Simulation summary

Within HSE06 ΔSCF, an added Sb atom (bonded to 2 O at 1.94 to 1.95 Å and 1 Si at 2.62 Å; 1.7 Å into the amorphous SiO2 from the interface) at a Si dangling bond (backed by two O and one Si) with Sb in place of the Si (charge 0; 1.7 Å into the amorphous SiO2 from the interface) in a stack of SiO2 on Si(110) (remark: atoms' shifts narrowly missed their lab check; one small model of the interface) is found to have a difference of the Sb 3d binding energy from that of gaseous SbH3 (the solid's counted from the valence band maximum of Si, and the gas's from the vacuum level) of -6.44 eV.